{"formula": "ruthenium gallium bismuth phosphide (RuGa15Bi8P8)", "sg": "P1, #1", "xc": "HSEsol", "density [g/cm³]": 6.51, "energy above competing phases [meV/atom]": 171}
{"formula": "zinc beryllium sulfide (Zn4BeS5)", "sg": "I-4, #82", "xc": "r2SCAN+rVV10", "density [g/cm³]": 3.93, "energy above competing phases [meV/atom]": 8, "cohesive energy [eV/atom]": 3.62}
{"formula": "hafnium zinc oxide (Hf3Zn3O)", "sg": "Fd-3m, #227", "xc": "r2SCAN+rVV10", "density [g/cm³]": 11.76, "energy above competing phases [meV/atom]": 64, "cohesive energy [eV/atom]": 4.99, "states at Fermi level [per eV per atom]": 0.58}
{"formula": "HoH2I", "sg": "R-3m, #166", "xc": "r2SCAN+rVV10", "density [g/cm³]": 7.02, "energy above competing phases [meV/atom]": 4}
{"formula": "palladium gallium phosphide (Pd48GaP15)", "sg": "Cm, #8", "xc": "r²SCAN", "density [g/cm³]": 9.97, "energy above competing phases [meV/atom]": 2, "cohesive energy [eV/atom]": 4.42, "states at Fermi level [per eV per atom]": 0.32}
{"formula": "Ca2Zn3Ga", "sg": "Cm", "xc": "r²SCAN", "density [g/cm³]": 4.63, "energy above competing phases [meV/atom]": -3, "cohesive energy [eV/atom]": 2.31, "states at Fermi level [per eV per atom]": 0.38}
{"formula": "niobium chloride (Nb16Cl)", "sg": "P4/mmm, #123", "case": "non-spin-polarized", "xc": "r²SCAN", "density [g/cm³]": 8.16, "cohesive energy [eV/atom]": 6.07, "states at Fermi level [per eV per atom]": 1.021}
{"formula": "Th3Pd2Cu intermetallic", "sg": "P2_1/m, #11", "xc": "r²SCAN", "density [g/cm³]": 11.27, "energy above competing phases [meV/atom]": 13, "cohesive energy [eV/atom]": 5.53, "states at Fermi level [per eV per atom]": 0.76}
{"formula": "LaNiRhIn intermetallic", "sg": "Pmma, #51", "xc": "r²SCAN", "density [g/cm³]": 8.46, "energy above competing phases [meV/atom]": 30, "states at Fermi level [per eV per atom]": 0.67}
{"formula": "scandium zinc sulfide (Sc4ZnS2)", "sg": "Cmcm, #63", "xc": "r²SCAN", "density [g/cm³]": 3.75, "energy above competing phases [meV/atom]": 8, "cohesive energy [eV/atom]": 4.69, "states at Fermi level [per eV per atom]": 0.73}
{"formula": "La5N4", "sg": "I4/m", "xc": "r²SCAN", "density [g/cm³]": 6.68, "energy above competing phases [meV/atom]": 20, "cohesive energy [eV/atom]": 5.67, "states at Fermi level [per eV per atom]": 0.41}
{"formula": "Zr5CuPb3 intermetallic", "sg": "P6_3/mcm, #193", "xc": "r²SCAN", "density [g/cm³]": 9.63, "energy above competing phases [meV/atom]": -44, "cohesive energy [eV/atom]": 4.92, "states at Fermi level [per eV per atom]": 0.68}
{"formula": "X2-Lu2SiO5", "sg": "C2/c, #15", "xc": "r2SCAN+rVV10", "density [g/cm³]": 7.53, "energy above competing phases [meV/atom]": -11, "cohesive energy [eV/atom]": 7.20, "measured": "density = 7.4 g/cm³ (Ce-activated scintillator)"}
{"formula": "LiGeTe2", "sg": "P-1", "xc": "r²SCAN", "density [g/cm³]": 4.74, "energy above competing phases [meV/atom]": -14, "cohesive energy [eV/atom]": 3.00, "measured": "LiGeTe2 (triclinic): density = 4.9 g/cm³ (X-ray density)"}
{"formula": "Nb7B4C4", "sg": "Immm", "xc": "r²SCAN", "density [g/cm³]": 7.51, "energy above competing phases [meV/atom]": -5, "cohesive energy [eV/atom]": 7.42, "states at Fermi level [per eV per atom]": 0.19}
{"formula": "Sc11Ir4", "sg": "Fm-3m", "xc": "r²SCAN", "density [g/cm³]": 7.05, "energy above competing phases [meV/atom]": -47, "cohesive energy [eV/atom]": 5.60, "states at Fermi level [per eV per atom]": 0.85}
{"formula": "zeta-Nb2O5", "case": "non-spin-polarized", "xc": "r²SCAN", "density [g/cm³]": 5.22, "cohesive energy [eV/atom]": 6.76, "measured": "Nb2O5 (B, C2/c): density = 5.29 g/cm³ (X-ray); Nb2O5 (phase not stated): cohesive energy = 6.85 eV per atom (atomization enthalpy at 298 K, from measured heats, thermochemical cycle)"}
{"formula": "magnesium zinc telluride (Mg2ZnTe3)", "sg": "Cmc2_1, #36", "xc": "r²SCAN", "density [g/cm³]": 4.30, "energy above competing phases [meV/atom]": 12, "cohesive energy [eV/atom]": 2.83}
{"formula": "thorium silver zinc silicide (Th2AgZnSi2)", "sg": "P-6m2, #187", "xc": "r2SCAN+rVV10", "density [g/cm³]": 8.89, "energy above competing phases [meV/atom]": 14, "cohesive energy [eV/atom]": 5.09, "states at Fermi level [per eV per atom]": 0.43}
{"formula": "Ta8Rh intermetallic", "sg": "I4/mmm, #139", "xc": "r²SCAN", "density [g/cm³]": 16.39, "energy above competing phases [meV/atom]": 2, "cohesive energy [eV/atom]": 7.84, "states at Fermi level [per eV per atom]": 0.81}
{"formula": "Sr3CuZn3", "sg": "Imm2", "xc": "r²SCAN", "density [g/cm³]": 4.42, "energy above competing phases [meV/atom]": 12, "cohesive energy [eV/atom]": 2.13, "states at Fermi level [per eV per atom]": 0.75}
{"formula": "monoclinic Mo9O26", "sg": "P2/c, #13", "xc": "r²SCAN", "density [g/cm³]": 4.24, "energy above competing phases [meV/atom]": -1, "cohesive energy [eV/atom]": 5.65}
{"formula": "marcasite-type MnSb2", "xc": "r²SCAN", "density [g/cm³]": 6.80, "energy above competing phases [meV/atom]": 48, "cohesive energy [eV/atom]": 2.88, "states at Fermi level [per eV per atom]": 0.36}
{"formula": "Sr2Cu2In intermetallic", "sg": "Immm, #71", "xc": "r2SCAN+rVV10", "density [g/cm³]": 5.53, "energy above competing phases [meV/atom]": 54, "cohesive energy [eV/atom]": 3.17, "states at Fermi level [per eV per atom]": 0.51}
{"formula": "CaAl2Si2-type BaCd2As2", "sg": "P-3m1, #164", "xc": "r²SCAN", "density [g/cm³]": 6.14, "energy above competing phases [meV/atom]": -86, "cohesive energy [eV/atom]": 2.79}
{"formula": "CoTe7Se8O32", "sg": "P1, #1", "xc": "r²SCAN", "density [g/cm³]": 4.66, "cohesive energy [eV/atom]": 3.61}
{"formula": "Sr7LaBi16O48", "sg": "P-31m", "xc": "HSE", "density [g/cm³]": 7.05}
{"formula": "PrCu3Ga2", "sg": "Cmmm", "xc": "r²SCAN", "density [g/cm³]": 8.01, "energy above competing phases [meV/atom]": 7, "states at Fermi level [per eV per atom]": 0.37}
{"formula": "vanadium platinum carbide (V2PtC)", "sg": "P6_3/mmc, #194", "xc": "r²SCAN", "density [g/cm³]": 10.96, "energy above competing phases [meV/atom]": 21, "cohesive energy [eV/atom]": 6.30, "states at Fermi level [per eV per atom]": 0.56}
{"formula": "HfSeS", "sg": "P3m1, #156", "xc": "r2SCAN+D4", "density [g/cm³]": 6.61, "energy above competing phases [meV/atom]": 2}
{"formula": "Hf2S", "sg": "P63/mmc", "xc": "GGA-PBEsol", "density [g/cm³]": 11.42, "energy above competing phases [meV/atom]": -7, "states at Fermi level [per eV per atom]": 0.42, "measured": "density = 11 g/cm³ (x-ray)"}
{"formula": "In8As7N", "sg": "F-43m, #216", "xc": "r²SCAN", "density [g/cm³]": 5.69, "energy above competing phases [meV/atom]": 89, "cohesive energy [eV/atom]": 3.02, "states at Fermi level [per eV per atom]": 0.07}